Ru adatom on freestanding h-BN monolayer with a one-ring, six-atom pore, 6 rim atoms each bonded to one H / RPBE on r²SCAN+rVV10 geometries (remark: not checked against measurements; a lower site may be missing; the atom pulls one of the sheet's from its place; a trap on the path costs more to leave; leaving the opening costs more) / penetration barrier through the sheet from the landing site 0.36 eV
single Al adatom on free-standing pristine graphene under 4% biaxial tensile strain / rev-vdW-DF2 on r²SCAN+rVV10 geometries (remark: not checked against measurements) / penetration barrier through the sheet from the landing site 7.47 eV
one Mo atom on free-standing monolayer 1H-MoS2 with two S vacancies, one in each face and as close as they can be, at 6% biaxial tension / rev-vdW-DF2 on r²SCAN+rVV10 geometries (remark: not checked against measurements; assumes that the spin changes freely; leaving the opening costs more) / penetration barrier through the sheet from the landing site 0.93 eV
one Cr atom on free-standing monolayer h-BN with a Stone-Wales defect / r²SCAN+rVV10 (remark: not checked against measurements; the atom heals the defect; a trap on the path costs more to leave; from below, a trap on the path costs more to leave; the highest hop lies on one face, not in the crossing) / activation energy for passing through the sheet from above, starting from the landing site 0.48 eV / through-sheet diffusion barrier from below, starting at the landing site 0.57 eV
single Mn atom on freestanding pristine monolayer NbS2 in the 1H phase / rev-vdW-DF2 (remark: not checked against measurements; assumes that the spin changes freely) / penetration barrier through the sheet from the landing site 2.85 eV
single Sc atom on Se-deficient freestanding monolayer 1T-PtSe2, one Se atom removed from the top surface / rev-vdW-DF2 on r²SCAN+rVV10 geometries (remark: not checked against measurements; from below, a trap on the path costs more to leave; leaving the opening costs more) / activation energy for passing through the sheet from above, starting from the landing site 1.11 eV / through-sheet diffusion barrier from below, starting at the landing site 0.07 eV
single Nb atom on freestanding pristine monolayer NbS2 in the 1H phase / rev-vdW-DF2 (remark: not checked against measurements) / penetration barrier through the sheet from the landing site 2.62 eV
single Bi atom on freestanding pristine monolayer 1T-PtS2 / r²SCAN+rVV10 (remark: not checked against measurements) / penetration barrier through the sheet from the landing site 2.95 eV
one hafnium atom on a suspended hexagonal BN single layer with one nitrogen monovacancy / r²SCAN+rVV10 (remark: not checked against measurements; a trap on the path costs more to leave; from below, a trap on the path costs more to leave; the highest hop lies on one face, not in the crossing; leaving the opening costs more) / activation energy for passing through the sheet from above, starting from the landing site 1.83 eV / through-sheet diffusion barrier from below, starting at the landing site 1.83 eV
one Ca atom on free-standing nanoporous graphene with a pore made by removing one carbon hexagon, its 6 rim atoms replaced by N / r²SCAN+rVV10 (remark: not checked against measurements; the atom falls into the opening, which then holds it; leaving the opening costs more) / penetration barrier through the sheet from the landing site 0.00 eV
one K atom on free-standing graphene with a six-atom hole (one ring) / r²SCAN+rVV10 (remark: not checked against measurements; leaving the opening costs more) / penetration barrier through the sheet from the landing site 0.09 eV
one Ni atom on free-standing monolayer h-BN with a 21.8° tilt boundary of pentagons and heptagons, with N-N bonds / RPBE on r²SCAN+rVV10 geometries (remark: not checked against measurements) / activation energy for passing through the sheet from above, starting from the landing site 1.94 eV / through-sheet diffusion barrier from below, starting at the landing site 1.93 eV